First-principles data

compound & space group & functional & result \\
\hline
orthorhombic GaPSe$_4$ & P222 & r2SCAN+rVV10 & energy of formation -0.30 eV/atom \\
CaRu(BO3)2 & R-3 & DFT (r2SCAN) & net moment 0.00 μB/atom \\